Computed values

## PtNi2Cu5 (I4/mmm), (100) surface, 9.0 Å film
HSE06 results
calculated band gap: 0.00 eV

## monoclinic HfZrTi6Pd8In4Sb4 (C2, monoclinic)
HSE06 results
hole mass (harmonic mean over directions): 0.819 m_e
energy of mixing from ZrTi3Pd4In2Sb2 and HfTi3Pd4In2Sb2 in the C2 structure: 0.005 meV/atom

## orthorhombic CdZnS2 (Pmc21, orthorhombic), (0 1 0) slab, slab thickness = 13.8 Å
BEEF-vdW results
electron affinity: 4.32 eV

## Zr2Ti5NiSi8 (Pm), neutral O interstitial, 32-atom cell
HSE06 results
density of states within about 0.4 eV of the Fermi level: 0.327 states/eV per atom